{"compound": "Si0.5Ge0.5(100)-(2×1) with the dangling bond of every dimer atom saturated by one H", "system": "surface Ge atom (bonded to H and 2 Ge, and to In of the adsorbate; 0.1 Å above the adsorbate-free surface's top heavy atom) beside reacted InCl3 (inserted into a surface Ge-Si bond), adsorbate coverage of 0.82 per nm²", "method": "r2SCAN on r2SCAN+rVV10 geometries", "remark": "one random arrangement of the alloy; other products may be lower", "ground-state Bader charge of Ge [e]": 0.18, "atoms-in-molecules (AIM) charge on Ge with the core vacancy present and its charge counted [e]": -0.07}